Calculated properties

* monoclinic Sc3Se2P2 (C2/m): r2SCAN meta-GGA electronic DOS in a window of about ±0.2 eV centered on the Fermi energy 0.381 states/eV per atom
* cubic MgY2Ag intermetallic (Fm-3m): AM05 electronic DOS in a window of about ±0.2 eV centered on the Fermi energy 1.209 states/eV per atom, Fermi velocity averaged over the Fermi surface 2.543 10⁵ m/s
* trigonal V2Fe intermetallic (P-3m1), at the lattice parameters of V2Ru: HSE06 hybrid DFT electronic DOS in a window of about ±0.2 eV centered on the Fermi energy 0.247 states/eV per atom
* tetragonal indium bismuth antimonide (In4BiSb3) (I4mm): HSE06 hybrid DFT electronic DOS in a window of about ±0.2 eV centered on the Fermi energy 0.224 states/eV per atom
* NiIn2 (I4/mcm): TM (remark: doubtful) electronic DOS in a window of about ±0.2 eV centered on the Fermi energy 0.455 states/eV per atom
* BaSrCaFeSe6 (F-43m): DFT-LDA electronic DOS in a window of about ±0.2 eV centered on the Fermi energy 0.867 states/eV per atom, spin polarization ratio near the Fermi energy -42.15 %, max. atomic spin moment ms 1.932 Bohr magnetons
* orthorhombic SrSiSn3 (Fmm2): SOGGA11 (remark: doubtful) electronic DOS in a window of about ±0.2 eV centered on the Fermi energy 0.385 states/eV per atom
* hexagonal titanium iridium germanide (TiIrGe) (P63/mmc): DFT-LDA (remark: doubtful) electronic DOS in a window of about ±0.2 eV centered on the Fermi energy 0.616 states/eV per atom
* orthorhombic hafnium tin zirconium phosphide (HfSn3Zr4P2) (Fmmm): mBEEF electronic DOS in a window of about ±0.2 eV centered on the Fermi energy 0.761 states/eV per atom
* WC-type tantalum carbide, strained +2.25% in shear between [11-20] and [1-100]: DFT-LDA electronic DOS in a window of about ±0.2 eV centered on the Fermi energy 0.789 states/eV per atom, Fermi velocity averaged over the Fermi surface 3.836 10⁵ m/s, strain energy per atom 3.146 meV atom⁻¹, shearing stress (τ) 3.969 GPa
* orthorhombic titanium hafnium silicide (TiHfSi2) (Pmc21), at the lattice parameters of TiNbSi2: r2SCAN meta-GGA electronic DOS in a window of about ±0.2 eV centered on the Fermi energy 0.224 states/eV per atom
* tetragonal HfTi2Al4 intermetallic (I4/mmm): r²SCAN+rVV10 electronic DOS in a window of about ±0.2 eV centered on the Fermi energy 0.662 states/eV per atom
* orthorhombic Nb5Pb3 intermetallic (Cmmm): optB88-vdW electronic DOS in a window of about ±0.2 eV centered on the Fermi energy 0.727 states/eV per atom
* orthorhombic WSiC2 (Pmn21): r2SCAN meta-GGA electronic DOS in a window of about ±0.2 eV centered on the Fermi energy 0.454 states/eV per atom
* rhombohedral Ba2AuAl2 intermetallic (R-3m): optB86b-vdW (remark: doubtful) electronic DOS in a window of about ±0.2 eV centered on the Fermi energy 0.928 states/eV per atom
* SrHfPd2 (P4/mmm): DFT (PBEsol) electronic DOS in a window of about ±0.2 eV centered on the Fermi energy 0.597 states/eV per atom, Fermi velocity averaged over the Fermi surface 4.438 10⁵ m/s
* tetragonal YPtAuAg intermetallic (I-4m2), uniaxial [001] strain of +0.5%: DFT-LDA electronic DOS in a window of about ±0.2 eV centered on the Fermi energy 0.313 states/eV per atom, Fermi velocity averaged over the Fermi surface 6.305 10⁵ m/s, strain energy per atom 0.167 meV atom⁻¹, tension-positive uniaxial stress 0.690 GPa
* MoCr7 (I4/mmm), -2% biaxial strain in the (001) plane: r2SCAN meta-GGA electronic DOS in a window of about ±0.2 eV centered on the Fermi energy 0.626 states/eV per atom, strain energy per atom 17.74 meV atom⁻¹, average of the two in-plane principal stresses (tension taken as positive) -12.14 GPa
* tetragonal Sc4IrAu intermetallic (P4/mmm), at the lattice parameters of Ti4IrAu: WC electronic DOS in a window of about ±0.2 eV centered on the Fermi energy 0.595 states/eV per atom, spin polarization ratio near the Fermi energy -7.61 %, max. atomic spin moment ms 0.451 Bohr magnetons
* AlCu3 (P4/mmm): HSE06 hybrid DFT electronic DOS in a window of about ±0.2 eV centered on the Fermi energy 0.221 states/eV per atom, Fermi velocity averaged over the Fermi surface 12.92 10⁵ m/s
* orthorhombic niobium zirconium nitride (NbZr3N4) (Pmmm): r2SCAN meta-GGA electronic DOS in a window of about ±0.2 eV centered on the Fermi energy 0.354 states/eV per atom
* orthorhombic Ir2Ru intermetallic (Immm): r²SCAN+SOC electronic DOS in a window of about ±0.2 eV centered on the Fermi energy 0.845 states/eV per atom, Fermi velocity averaged over the Fermi surface 5.783 10⁵ m/s
* Zr3ScAg4 (I4mm): DFT (PBEsol) electronic DOS in a window of about ±0.2 eV centered on the Fermi energy 0.624 states/eV per atom
* L12 Co3Ta (Pm-3m): HSE06 hybrid DFT electronic DOS in a window of about ±0.2 eV centered on the Fermi energy 0.345 states/eV per atom, Fermi velocity averaged over the Fermi surface 4.473 10⁵ m/s